First-principles data

* WFePt₂(110) [P4/mmm], 5.8 Å slab: r2SCAN+rVV10 (remark: doubtful: it includes the strain energy of another functional's geometry) surface energy 3.1 J/m2
* Sn₃S₃Se₂Te [Cm], 2D sheet, 1-layer: r2SCAN+rVV10 (remark: doubtful) electron affinity 5.5 eV
* LaZnGe [Cmcm]: PET-OMAD-S (machine-learned potential) volume 22 Å³/atom
* Mg₂Zn₃S₅(100) [I4̄m2], 3.9 Å slab: hybrid DFT (HSE06) theoretical smallest direct gap 4.139 eV